{"formula": "gas-phase oxidative addition MoHCp(CO)2 + H2 → MoH3Cp(CO)2", "xc": "ωB97X-D3(BJ)", "Hirshfeld charge on the Mo in the first reactant [e]": 0.36, "H-H distance (reacting bond in the second reactant) [Å]": 0.76, "H-H Mayer bond order (reacting bond in the second reactant)": 1.00}
{"formula": "gas-phase oxidative addition of SiH₂Cl₂ to Mo(CH₂CHCHCH₂)₂ to form Mo(CH₂CHCHCH₂)₂(SiH₂Cl)Cl", "xc": "ωB97X-D3(BJ)", "Hirshfeld charge on the Mo in the first reactant [e]": 0.45, "Si-Cl distance (reacting bond in the second reactant) [Å]": 2.04, "Si-Cl Mayer bond order (reacting bond in the second reactant)": 1.18, "Hirshfeld charge on the Si in the second reactant [e]": 0.35}
{"formula": "gas-phase addition MoO2(acac)2 + SiH2Cl2 → MoO(SiH2ClO)(acac)2Cl", "case": "acac: acetylacetonate", "xc": "ωB97X-D3(BJ)", "Hirshfeld charge on the Mo in the first reactant [e]": 0.93, "Si-Cl distance (reacting bond in the second reactant) [Å]": 2.04, "Si-Cl Mayer bond order (reacting bond in the second reactant)": 1.18, "Hirshfeld charge on the Si in the second reactant [e]": 0.35}
{"formula": "gas-phase oxidative addition of HBr to Mo(CO)₅ to form MoHBr(CO)₅", "xc": "ωB97X-D3(BJ)", "Hirshfeld charge on the Mo in the first reactant [e]": 0.27, "Br-H distance (reacting bond in the second reactant) [Å]": 1.42, "Br-H Mayer bond order (reacting bond in the second reactant)": 0.99, "Hirshfeld charge on the Br in the second reactant [e]": -0.10}
{"formula": "gas-phase oxidative addition Mo(EtCp)2 + NH3 → MoH(EtCp)2(NH2)", "xc": "ωB97X-D3(BJ)", "Hirshfeld charge on the Mo in the first reactant [e]": 0.36, "N-H distance (reacting bond in the second reactant) [Å]": 1.01, "N-H Mayer bond order (reacting bond in the second reactant)": 1.00, "Hirshfeld charge on the N in the second reactant [e]": -0.33}